Simulation summary

ωB97M-V//ωB97X-D3(BJ) run on gaseous Zn(SH)2, name: bis(sulfanyl)zinc finished: cation relaxation energy (E_relaxed − E_neutral geometry) = -0.18 eV
harmonic transition-state theory on r2SCAN+rVV10//rev-vdW-DF2 run on reaction Hf(N(CH3)2)2N* → Hf(N(CH3)2)2* + N* on Hf/N-terminated HfN(100) (remark: the same calculation in rev-vdW-DF2 missed its lab check on barriers; the program warned about an electronic state) finished: lg(k_fwd/s⁻¹) at 200 °C = -20.6, lg(k_fwd/s⁻¹) at 300 °C = -14.6, lg(k_fwd/s⁻¹) at 400 °C = -10.4, log₁₀(k_−1/s⁻¹), reverse step, per site with θ = 1 for each reacting adsorbate, T = 300 °C = 6.8
RPBE//r2SCAN+rVV10 run on (0001)-oriented Ru surface carrying 25% of a monolayer of O in hcp hollows with 2×2 ordering, reaction Ti(NMe2)4 → Ti(NMe2)3* + NMe2* (dissociative adsorption), in-plane supercell area 1.01 nm² (remark: not checked against measurements) finished: energy of the product at the best site found, relative to the separated reactants = 0.59 eV
r2SCAN on r2SCAN+rVV10 geometries run on pristine In₀.₅Ga₀.₅As(110), surface In atom (bonded to 3 As; 0.7 Å below the surface's top heavy atom; one of 3 alike) (remark: the alloy is an ordered stand-in) finished: ground-state Bader charge of In = 0.72 e, net Bader charge of the core-ionized indium atom, core-hole charge included = 0.78 e
PBEsol + defect scattering theory run on TiSi2 (Cmcm) (remark: not checked against measurements; this defect holds the excess only above a site fraction of about 8e-04 at 400 °C) finished: residual resistivity per at.% of excess Ti (dilute limit, with Ti on Si's site as the compensating defect, at the 4c Si site whose nearest neighbor is Si at 2.38 Å) = 39.1 μΩ cm
PBE0-D3(BJ) run on gaseous Co(dmamp)2, dmamp: 1-dimethylamino-2-methyl-2-propoxo finished: energy of the quartet relative to the doublet = 10.9 kJ/mol
harmonic transition-state theory on RPBE//rev-vdW-DF2 run on elementary step CH₂NH₂* → CH₂* + NH₂* on the Mo/N termination of β-Mo₂N(001) (remark: the program warned about an electronic state) finished: lg(k_fwd/s⁻¹) at 200 °C = 0.9, lg(k_fwd/s⁻¹) at 300 °C = 3.1, lg(k_fwd/s⁻¹) at 400 °C = 4.6, log₁₀(k_−1/s⁻¹), reverse step, per site with θ = 1 for each reacting adsorbate, T = 300 °C = -1.4
CCSD(T)//PBE0-D3(BJ) run on gas-phase reaction CH3NHCCH → CH3NCCH + H (remark: not checked against measurements) finished: reaction enthalpy at 298 K = 350.7 kJ/mol
ωB97M-V/SMD//B3LYP-D4 run on oxidation of GeH₃–SiH₃ (SiGe model cluster) at the Ge–Si bond by CH3COOOH(aq), etchant conc. 1 M, single-step oxidation, 3 added explicit H₂O (remark: this method missed its lab check) finished: E_elec(RC) rel. to isolated reactants = -27.4 kJ/mol, electronic energy of the transition state relative to the separated reactants (Ge-O forms, Si-O forms, Ge-Si breaks, O-O breaks and H transfer) = 66.4 kJ/mol, ΔE_elec of the product complex vs. separated reactants = -467.6 kJ/mol
PBEsol on HSE06 geometries run on diamond cubic Si, N_Si–Zn_Si complex, 0 charge state, S = 1/2, symmetry close to Cs finished: total spin population on the N atoms = 0.01 electrons, total spin population on the Si atoms = 0.91 electrons, total spin population on the Zn atoms = 0.08 electrons
HSE06 on r2SCAN geometries run on In-Ga-Zn oxide (amorphous, 5:1:6 metal atomic ratio), O atom (bonded to 2 In, 1 Ga and 1 Zn; 3.60 Å from the defect) at an O vacancy (charge +2; the missing O was bonded to 3 In; nearest metals In at 2.3 Å, In at 2.5 Å, In at 3.0 Å, In at 3.2 Å and In at 3.3 Å) (remark: such values missed their lab check; a learned potential made the glass; includes a lasting rearrangement of the glass) finished: C_Q (e²qQ/h) of ¹⁷O = 1.73 MHz
CCSD(T)//PBE0-D3(BJ) run on gas-phase reaction GaMe2(SH) → GaMe2 + SH (remark: not checked against measurements) finished: bond dissociation enthalpy at 298 K = 374.9 kJ/mol
detailed balance with unit sticking on rev-vdW-DF2 run on CH₃NCHC(CH₂)OH adsorbed on Ni-terminated δ-Ni₂Si(100) (axes b < a < c) (remark: this method missed its lab check on binding energies) finished: log10 of the desorption rate constant in s⁻¹ at 200 °C = -3.1, log10 of the desorption rate constant in s⁻¹ at 300 °C = 0.6, log10 of the desorption rate constant in s⁻¹ at 400 °C = 3.2
PW6B95-D3(BJ)//ωB97X-D3(BJ) run on the gas-phase abstraction WCl6 + SiH3 → WCl5 + SiH3Cl (remark: the same calculation in ωB97M-V missed its lab check on transition metals' reaction enthalpies; strong spin-orbit coupling is left out) finished: enthalpy of reaction at 298 K = -233.9 kJ/mol
DFT (r2SCAN) run on InGaZnO₄ (amorphous, low density, 5.53 g/cm³), O atom (bonded to 1 In and 2 Ga; 2.90 Å from the defect) at an O vacancy holding one H (charge -1; as H on metal; the missing O was bonded to 2 In and 1 Zn; nearest metals Zn at 1.7 Å, In at 1.7 Å, In at 2.3 Å, Zn at 3.2 Å and In at 3.3 Å) (remark: such values missed their lab check; a learned potential made the glass; metals trap two of the electrons, and in HSE06 such forms are almost never as stable as charge +1) finished: C_Q (e²qQ/h) of ¹⁷O = 4.06 MHz, quadrupolar asymmetry = 0.32
LAK run on oxygen interstitial in an tungsten(110)/amorphous HfO₂/tungsten(110) stack, distance to the outermost electrode plane 1.2 Å, interface 1, sheet density 8.8×10¹³ cm⁻² (remark: one site in one model) finished: Bader electrons gained by the electrode from the defect = -1.12, net atomic charge of O from Bader analysis = -1.30 e
ωB97M-V/SMD//B3LYP-D4 with no outer waters run on [Hg(NH₃)₄]2+ cation in aqueous media, tetrahedral geometry, singlet state finished: Hg–NH3 Wiberg bond index = 0.21
optB88-vdW//rev-vdW-DF2 run on surface reaction SiF₄_ads → SiF₃_ads + F_ads on single-crystal Mo(111) (remark: the same calculation in rev-vdW-DF2 missed its lab check; DFT didn't follow the whole path) finished: intrinsic activation energy of the surface step, from the adsorbed reactant = 0.09 eV, ETS − E(gas-phase reactant) = -0.30 eV
rev-vdW-DF2 run on α-cristobalite SiO2(101) with 4.9 single silanols per nm², band of the O-H stretch of hydrogen-bonded OH bonded to Hf and Si (one mode per cell) at the reacting site after the step O-H* + HfCl4 → O-HfCl3* + HCl, 1.6 nm² cell (remark: not checked against measurements; the product may have lower forms) finished: IR intensity per cell with the field normal to the surface = 0.4 km/mol
B2GP-PLYP-D3(BJ)//ωB97X-D3(BJ) run on ionizing electron collision that splits a free SH molecule to give H + S⁺ + 2e (remark: not checked against measurements) finished: 0 K thermochemical threshold energy = 13.79 eV
rev-vdW-DF2 run on β-Si₃N₄(0001) with NH₂ and NH coverages of 6.0 and 6.0 nm⁻², band of the antisymmetric N-H stretch of NH2 bonded to Si (2 modes per cell) at the reacting site after the step N-MoF5* + NH3 → N-MoF4(NH2)* + HF (earlier: MoF6 binds at N-H and loses F as HF; one surface proton had also moved), 1.5 nm² per periodic cell (remark: such values missed their lab check in r2SCAN+rVV10; the product may have lower forms) finished: ω_harm (intensity-weighted mean) = 3498 cm-1
PBE0-D3(BJ) run on gaseous [Sn(OiPr)4]2 finished: shortest centre–ligand Sn–O bond length = 1.955 Å, upper end of the range of central Sn to ligand O distances = 2.173 Å, q(Sn) of the central atom, IAO = 1.78 e, central-atom Sn charge from Bader charge analysis = 2.53 e, r(M···M) between the two central atoms = 3.421 Å
RPBE run on the (30-34)[1-210] symmetric tilt grain boundary in hcp Zr (remark: not checked against measurements; may depend on the cell's size) finished: work of separation into two free surfaces = 2.53 J/m^2
transition-state theory on r2SCAN+rVV10 run on hydroxylated m-ZrO₂(1̄11) with 4.5 × 10¹⁴ bridging OH/cm², reaction O-H* + MoO2Cl2 → O-MoO2Cl* + HCl, 1.33 nm² surface unit cell, gas-phase pressure of 10 Pa (remark: this method missed its lab check on sticking probabilities; a higher saddle may lie on the way; includes a rearrangement of the surface; the saddle covers only part of the step) finished: Arrhenius activation energy referenced to the adsorbed state at 250 °C = 0.50 eV, base-10 logarithm of the Arrhenius A factor for reaction from the adsorbed precursor state in s⁻¹ at 250 °C = 12.3, log10[k(250 °C)/s⁻¹] for the adsorbed precursor state reacting = 7.5
DD-RSH-CAM run on cubic AlSb (No. 216), Ta_Al center (remark: a further charge may be stable) finished: highest stable charge state = 1 e
rev-vdW-DF2//r2SCAN+rVV10 run on Cl₂ on fluorinated β-Ga₂O₃(010) (2.9 terminal F and 8.7 bridging F per nm²), molecularly adsorbed at 0.73 per nm² (remark: not checked against measurements; the surface is metastable, as it has a lower form) finished: adsorption energy, defined as E(adsorbate/surface) − E(surface) − E(free adsorbate) = -0.53 eV
scalar-relativistic r2SCAN run on pair of neutral Mn and Mo atoms in vacuum, best candidate found for the electronic ground state finished: energy difference ΔE between the second-lowest and lowest electronic configurations found at a separation of 1.8 Å = 0.13 eV, energy difference ΔE between the second-lowest and lowest electronic configurations found at a separation of 2 Å = 0.01 eV, energy difference ΔE between the second-lowest and lowest electronic configurations found at a separation of 2.2 Å = 0.19 eV
rev-vdW-DF2 run on CH₂CHCCH₂ adsorbed on the Ir(211) surface (remark: this method missed its lab check) finished: ΔE_form (ref. CH₄(g) and H₂(g)) = 2.36 eV
harmonic transition-state theory on optB88-vdW//rev-vdW-DF2 run on surface scission of the Al–CH₃CH(CH₂)CH₃ bond, Al(CH₃CH(CH₂)CH₃)* → Al* + CH₃CH(CH₂)CH₃*, on CoAl(110) with mixed Al/Co termination (remark: the same calculation in rev-vdW-DF2 missed its lab check on barriers) finished: lg(k_fwd/s⁻¹) at 200 °C = -2.5, lg(k_fwd/s⁻¹) at 300 °C = 0.0, lg(k_fwd/s⁻¹) at 400 °C = 1.8, log₁₀(k_−1/s⁻¹), reverse step, per site with θ = 1 for each reacting adsorbate, T = 300 °C = 5.9
r2SCAN+rVV10 run on wurtzite AlN with Mg on 16.7% of the cation sites and Zr on 16.7% of the cation sites, (0001) film at +3% biaxial strain, one quasi-random Al32Mg8Zr8N48 cell finished: average Bader charge per Al atom = 2.49 e, average Bader charge per Mg atom = 1.70 e, average Bader charge per Zr atom = 2.31 e, average Bader charge per N atom = -2.33 e
hybrid DFT (HSE06) run on interstitial H near the interface of Si₃N₄ on the polar faces of GaN, in amorphous Si₃N₄, 0.9 Å from interface 2 with N-face GaN(0001̄), bonded to 1 N in charge state +1 and to 1 Si in charge state -1 (remark: one site in one model; a metastable level; this method missed its lab check) finished: ε_vert(0→-1) − E_VBM(GaN) = 1.96 eV, Franck-Condon relaxation energy in charge state -1 after the vertical transition from 0 = 0.69 eV, ε_vert(-1→0) − E_VBM(GaN) = 0.65 eV, Franck-Condon relaxation energy in charge state 0 after the vertical transition from -1 = 0.61 eV, 1D configuration coordinate offset ΔQ, charge states 0/-1 = 2.0 amu^½ Å
optB88-vdW//rev-vdW-DF2 run on reaction 7 CoSi2(s) + Co(CO)4(g) → 8 CoSi(s) + 2 SiO2(s) + 4 SiC(s) (remark: this method missed its lab check, putting depositions too far uphill) finished: ΔEel for the reaction = -14.68 eV, ΔG at 200 °C with each gas at 1 bar = -12.64 eV, ΔG at 300 °C with each gas at 1 bar = -12.24 eV, ΔG at 400 °C with each gas at 1 bar = -11.83 eV